Computed values

crystal, space group, system, method, largest screened d-shell local moment in the paramagnetic phase [μB], maximum short-time (τ = 0) d-shell moment [μB]
CuNi₄La, "P6̄m2, no. 187", "V_La× center, 36-atom cell", PBEsol+DMFT, 0.339, 1.026
Ru2CoNi, P-6m2, "neutral Co vacancy, 36-atom cell", PBEsol+DMFT, 0.471, 1.602